{"compound": "NiO₄Pt", "space_group": "#164", "system": "-1% uniaxial strain along [0001]", "method": "HSE06", "effective mass of electrons [mₑ]": 1.11}
{"compound": "B3 BeTe", "system": "+2.4% uniaxial strain along [110], other dimensions held", "method": "GAM", "effective mass of electrons [mₑ]": 0.42}
{"compound": "BrGeH₃", "space_group": "#36", "method": "PBEsol+D3(BJ)", "effective mass of electrons [mₑ]": 0.39}
{"compound": "Pb₃SnTe₄", "space_group": "#12", "method": "MS2", "remark": "doubtful", "effective mass of electrons [mₑ]": 0.13}
{"compound": "C₄H₄I₂", "space_group": "#2", "method": "HSE06+D3", "effective mass of electrons [mₑ]": 1.64}
{"compound": "KS₂Se₂SiY", "space_group": "#4", "method": "r2SCAN", "remark": "doubtful", "effective mass of electrons [mₑ]": 1.32}
{"compound": "ordered AlTe₀.₅Se₀.₂₅S₀.₂₅", "space_group": "#160", "method": "LDA", "effective mass of electrons [mₑ]": 0.39}
{"compound": "C₂GaKO₆", "space_group": "#148", "method": "PBEsol", "effective mass of electrons [mₑ]": 1.06}
{"compound": "ordered AlTeBr₀.₂₅Cl₀.₂₅I₀.₅", "space_group": "#1", "method": "PBEsol+D3(BJ)", "effective mass of electrons [mₑ]": 0.38}
{"compound": "Cd2HgZnTe4", "space_group": "Cm", "system": "+4.5% shear strain between [001] and [010]", "method": "PBEsol", "remark": "doubtful: the gap is so narrow that the bands may be inverted", "effective mass of electrons [mₑ]": 0.03}
{"compound": "AsP₂Sr", "space_group": "#2", "method": "r2SCAN", "effective mass of electrons [mₑ]": 0.36}
{"compound": "Cs2N3Cl", "space_group": "P4/mbm", "method": "PBEsol+D3(BJ)", "effective mass of electrons [mₑ]": 0.87}
{"compound": "Br₂NbO", "space_group": "#5", "method": "r²SCAN+D3(BJ)", "effective mass of electrons [mₑ]": 0.96}
{"compound": "RbKPb2As2", "space_group": "P3m1", "method": "PBEsol", "effective mass of electrons [mₑ]": 0.56}
{"compound": "AgSe₂Y", "space_group": "#113", "method": "PBEsol", "effective mass of electrons [mₑ]": 0.33}
{"compound": "LaN₂OTa", "space_group": "#69", "system": "+1.5% biaxial strain in the (001) plane, other dimensions held", "method": "HSE06", "remark": "doubtful", "effective mass of electrons [mₑ]": 0.37}
{"compound": "NiAs-type BaO", "space_group": "#194", "system": "at 16 GPa", "method": "HSE06", "effective mass of electrons [mₑ]": 0.46, "measured": "BaO (phase not stated) at ambient pressure: electron mass = 0.59 m_e (600 K, Hall mobility)"}
{"compound": "TeAsI", "space_group": "P21/m", "method": "HSE06+D3", "effective mass of electrons [mₑ]": 0.27}
{"compound": "Cl₆MgSn₂", "space_group": "#12", "method": "TASK", "effective mass of electrons [mₑ]": 0.76}
{"compound": "AlCaInSe₄", "space_group": "#82", "method": "GLLB-SC", "effective mass of electrons [mₑ]": 0.35}
{"compound": "CH₇N₇O₄", "space_group": "#7", "method": "HSE06+D3(BJ)", "remark": "doubtful: the cell isn't fully relaxed", "effective mass of electrons [mₑ]": 6.24}
{"compound": "AsCoO₄", "space_group": "#12", "method": "PBEsol", "effective mass of electrons [mₑ]": 1.04}
{"compound": "BaLi₂O₄Si", "space_group": "#121", "method": "r²SCAN+rVV10", "effective mass of electrons [mₑ]": 0.51}
{"compound": "Kr", "space_group": "P63/mmc", "system": "at 4 GPa", "method": "MS-B86bl", "effective mass of electrons [mₑ]": 0.40, "measured": "Kr (solid, Fm-3m) at ambient pressure: electron mass = 0.5 m_e (from Wannier series of methyl iodide impurity, impurity absorption spectra)"}